First-principles data

Compound & Symmetry & System & Theory & Remark & Surface formation energy [J m-2] \\
\hline
MgNi4As2(001) surface & P42/mnm & film thickness 7.3 Å & r2SCAN+rVV10 & - & 1.77 \\
BaMg5Pt2(010) surface & Immm & film thickness 4.1 Å & vdW-DF-C09 & doubtful: it includes the strain energy of another functional's geometry & 1.03 \\